CH3C(CH3)NCCH3 adspecies on the Al termination of Ni2Al3(10-11); RPBE//rev-vdW-DF2 (remark: the same calculation in rev-vdW-DF2 missed its lab check); formation energy E_f with respect to gaseous CH4, NH3 and H2 5.36 eV